Calculated properties

Task: estimate the HSE06 on r2SCAN geometries result for a Zn atom (bonded to 4 O; 2.85 Å from the defect) at an O vacancy (charge 0; the missing O was bonded to 1 In, 1 Ga and 1 Zn; nearest metals In at 1.5 Å, Zn at 1.7 Å, Ga at 2.7 Å, Zn at 2.9 Å and Zn at 3.5 Å) in amorphous InGaZnO4 of low density (4.75 g/cm³) (remark: such values missed their lab check; a learned potential made the glass; includes a lasting rearrangement of the glass).
Answer: ⁶⁷Zn quadrupolar coupling constant C_Q 22.9 MHz

Q: What does DFT (r2SCAN) give for a Zn atom (bonded to 4 O at 1.85 to 2.38 Å) in amorphous oxide with a metal composition of In:Ga:Zn = 1:1:2 (non-defective cell, melt-quench realization 5) (remark: such values missed their lab check; a learned potential made the glass)?
A: The ⁶⁷Zn quadrupolar coupling constant C_Q is -40.2 MHz and the asymmetry η_Q of the quadrupole coupling tensor is 0.87.

Task: estimate the DFT (r2SCAN) result for a Zn atom (bonded to 5 O at 2.03 to 2.24 Å) in a-InZnO (In:Zn = 1:3) (non-defective cell, melt-quench realization 3) (remark: such values missed their lab check; a learned potential made the glass).
Answer: ⁶⁷Zn quadrupolar coupling constant C_Q 17.9 MHz and asymmetry η_Q of the quadrupole coupling tensor 0.59

Task: estimate the HSE06 on r2SCAN geometries result for a Zn atom (bonded to 4 O; 3.93 Å from the defect) at an O vacancy holding one H (charge -1; as H on metal; the missing O was bonded to 4 Zn; nearest metals Zn at 1.5 Å, Zn at 1.7 Å, In at 2.1 Å, Zn at 2.7 Å and Zn at 3.3 Å) in amorphous In-Ga-Zn oxide (In:Ga:Zn = 1:1:4) (remark: such values missed their lab check; a learned potential made the glass; it may ionize in a larger cell; metals trap two of the electrons, and in HSE06 such forms are almost never as stable as charge +1).
Answer: ⁶⁷Zn quadrupolar coupling constant C_Q 16.9 MHz

Task: estimate the DFT (r2SCAN) result for a Zn atom (bonded to 4 O; 2.54 Å from the defect) at interstitial H (charge -1; as a hydroxyl; nearest metals Zn at 2.5 Å, Zn at 2.5 Å, Zn at 2.6 Å, Zn at 2.6 Å and In at 2.7 Å) in amorphous In-Zn oxide (In:Zn = 1:2) (remark: such values missed their lab check; a learned potential made the glass; it may ionize in a larger cell; metals trap two of the electrons, and in HSE06 such forms are almost never as stable as charge +1).
Answer: ⁶⁷Zn quadrupolar coupling constant C_Q -17.6 MHz and asymmetry η_Q of the quadrupole coupling tensor 0.60

Q: What does DFT (r2SCAN) give for a Zn atom (bonded to 4 O; to 5 O without the defect; 3.89 Å from the defect) at an O vacancy holding one H (charge -1; as H on metal; the missing O was bonded to 1 Ga and 3 Zn; nearest metals Ga at 1.8 Å, Zn at 1.9 Å, Zn at 2.2 Å, Zn at 2.6 Å and Zn at 3.3 Å) in amorphous oxide with a metal composition of In:Ga:Zn = 1:3:6 (remark: such values missed their lab check; a learned potential made the glass; metals trap two of the electrons, and in HSE06 such forms are almost never as stable as charge +1)?
A: The ⁶⁷Zn quadrupolar coupling constant C_Q is -16.9 MHz and the asymmetry η_Q of the quadrupole coupling tensor is 0.69.

Task: estimate the HSE06 on r2SCAN geometries result for a Zn atom (bonded to 4 O; 3.44 Å from the defect) at an O vacancy holding one H (charge -1; as H on metal; the missing O was bonded to 2 In and 2 Zn; nearest metals In at 1.6 Å, In at 1.9 Å, In at 2.5 Å, Zn at 2.5 Å and Zn at 2.8 Å) in amorphous oxide with a metal composition of In:Ga:Zn = 5:1:6 (remark: such values missed their lab check; a learned potential made the glass; it may ionize in a larger cell; metals trap two of the electrons, and in HSE06 such forms are almost never as stable as charge +1; includes a lasting rearrangement of the glass; the sign means little, as η is near 1).
Answer: ⁶⁷Zn quadrupolar coupling constant C_Q 14.9 MHz